First-principles data

| Formula | Method | Result |
|---|---|---|
| gas-phase reaction Ga(allyl)Me2 → GaMe2 + allyl | PBE0-D3(BJ) | minimum Ga-C distance to the leaving ligand in the reactant 1.991 angstrom; max. Ga-C bond length, leaving ligand in reactant 3.221 angstrom; cumulative Wiberg-Mayer bond order of the leaving ligand to the remaining fragment 0.95; reciprocal of the compliance constant of the bond that breaks 200 N/m; Bader charge of the leaving ligand in the reactant -0.46 e; bond snapping energy (electronic, unrelaxed fragments) 303 kJ/mol |
| gas-phase reaction GaCpCl2 → GaCl2 + Cp | PBE0-D3(BJ) | minimum Ga-C distance to the leaving ligand in the reactant 2.108 angstrom; max. Ga-C bond length, leaving ligand in reactant 3.138 angstrom; cumulative Wiberg-Mayer bond order of the leaving ligand to the remaining fragment 1.08; Bader charge of the leaving ligand in the reactant -0.34 e; bond snapping energy (electronic, unrelaxed fragments) 292 kJ/mol |